Calculated properties

the (001) Fr3 Pb1 Pt2 Ra1 Sb3 surface [Pm, #6] was studied in r2SCAN+rVV10 (remark: may be polar), where its surface formation energy equals 0.3 J/m2. CrRu4Ga2Al [I4/mmm] was studied in r²SCAN, where its density ρ equals 9.68 g/cm^3, its energy above the lowest-energy combination of other phases equals 7 meV per atom, its cohesion energy equals 5.10 eV atom⁻¹ and its density of states at the Fermi level equals 1.03 per eV per atom. Within r²SCAN, Ga2 Pd3 Pt1 Sc2 [Pn-3m, #224] is found to have a ΔH_f of -0.9 eV atom⁻¹. Ag1 Cr1 F8 Fe2 O1 [Pnma, #62] was studied in r2SCAN+U, where its density ρ equals 4.38 g/cm^3 and its energy above the lowest-energy combination of other phases equals 46 meV per atom. In experiments on Al1 Co2 Mn1 (Fm-3m), the saturation moment per atom is 1.01 μB (bulk). Within r²SCAN, Al1 Co2 Mn1 [P4/mmm, #123] is found to have a magnetic moment per atom of 0.0 μ_B/atom. Mo1 O6 Sc2 [Pc, #7] was studied in r²SCAN, where its density ρ equals 4.62 g/cm^3, its energy above the lowest-energy combination of other phases equals 24 meV per atom and its cohesion energy equals 6.50 eV atom⁻¹. Mn1 Sn1 V6 [Pm-3, #200] (double counting: fixed, bands: r2scan, kelvin: 600) was studied in r2SCAN+DMFT at 600 K with a fixed double counting, where its magnetic-ion contribution to the states at the poorer edge of the DMFT gap (0 if there is no gap or a wide band sets it) equals 0.00 %. the (131) Co1 Pd5 Si3 surface [Amm2, #38] was studied in r²SCAN, where its surface formation energy equals 1.5 J/m2. Within r²SCAN, the (110) H6 Li1 Mn1 Ta1 surface [F-43m, #216] is found to have a work function Φ of 3.8 eV. O6 Re1 Ru1 [R-3, #148] was studied in r²SCAN, where its bulk modulus K equals 44 GPa. Within r²SCAN, Ga1 Sn1 Ti1 [Cmcm, #63] is found to have a magnetic moment per atom of 0.0 μ_B/atom. In experiments on AlSb (F-43m), the density is 4.26 g/cm³ (300 K) and the cohesive energy is 165 kcal/mol (zincblende). Within r2SCAN+rVV10, aluminum antimonide is found to have a density ρ of 4.23 g/cm^3, an energy above the lowest-energy combination of other phases of -232 meV per atom and a cohesion energy of 3.50 eV atom⁻¹. Within r²SCAN, In1 Si2 Sr1 Ti1 [P21/m, #11] is found to have a ΔH_f of -0.6 eV atom⁻¹. Sb2Te2S [R-3m] was studied in rev-vdW-DF2, where its density ρ equals 5.91 g/cm^3, its energy above the lowest-energy combination of other phases equals -8 meV per atom and its density of states at the Fermi level equals 0.00 per eV per atom. Within r²SCAN, La2 Mo1 O5 [Pnma, #62] is found to have an elastic shear modulus of 18 GPa and an elastic modulus (E) of 50 GPa. Within HSE, Cs2 F1 I1 [R-3m, #166] is found to have a computed band gap of 4.6 eV. FeScO3 [Pnma] was studied in r²SCAN, where its mean atomic volume equals 10 Å^3/atom. Within r2SCAN+rVV10, Hf1 S5 Zn3 [P3m1, #156] is found to have a density ρ of 4.80 g/cm^3, an energy above the lowest-energy combination of other phases of 161 meV per atom, a cohesion energy of 4.10 eV atom⁻¹ and a density of states at the Fermi level of 0.26 per eV per atom. La2CuO4 [Cmce] (double counting: following, kelvin: 600) was studied in PBEsol+DMFT at 600 K, where its magnetic-ion contribution to the states at the poorer edge of the DMFT gap (0 if there is no gap or a wide band sets it) equals 61 %. Within r2SCAN+rVV10, As2 Li2 Mg1 [Cm, #8] is found to have a mean atomic volume of 18 Å^3/atom. Al1 As3 Mn3 [C2221, #20] was studied in r2SCAN+rVV10, where its largest site-resolved magnetic moment equals 4.11 μ_B, its μ_0M equals 0.00 T and its ferromagnetic stabilization energy relative to the lowest competing magnetic order equals -369 meV per magnetic atom. Within r²SCAN, ordered Rb0.75K0.25BF4 [Pm, #6] is found to have a density ρ of 3.02 g/cm^3, an energy above the lowest-energy combination of other phases of 1 meV per atom and a cohesion energy of 5.00 eV atom⁻¹. Within r2SCAN+U, iron(III) fluoride [P21/m, #11] is found to have a computed minimum direct band gap of 3.72 eV. Within r²SCAN, Y2Fe3RhGe4 [P-4m2] is found to have a bulk modulus K of 117 GPa. Within r²SCAN, Ge1 Ti6 [P-6m2, #187] is found to have a ΔH_f of -0.2 eV atom⁻¹. Mo1 N2 V1 [P63/mmc, #194] was studied in r²SCAN, where its mean atomic volume equals 10 Å^3/atom. Within HSE, Fe2 Ge1 O5 [Pbam, #55] is found to have a ΔH_f of -1.7 eV atom⁻¹. Within r²SCAN, Sm2CrNiSi4 [Pmmn] is found to have a density ρ of 6.22 g/cm^3, an energy above the lowest-energy combination of other phases of 2 meV per atom and a density of states at the Fermi level of 0.24 per eV per atom. Within r2SCAN+rVV10, O7 Ta2 W1 [P21/c, #14] is found to have a mean atomic volume of 12 Å^3/atom. Within r2SCAN+U, Ba3 Co3 Fe2 O12 [Ia-3d, #230] is found to have an elastic shear modulus of 55 GPa and an elastic modulus (E) of 142 GPa. Al1 Mn1 O5 Zr1 [P21/c, #14] was studied in r2SCAN+U, where its computed band gap equals 1.6 eV. Cs5CuGe2S8 [Immm] was studied in r²SCAN, where its density ρ equals 3.23 g/cm^3, its energy above the lowest-energy combination of other phases equals 54 meV per atom and its cohesion energy equals 3.42 eV atom⁻¹.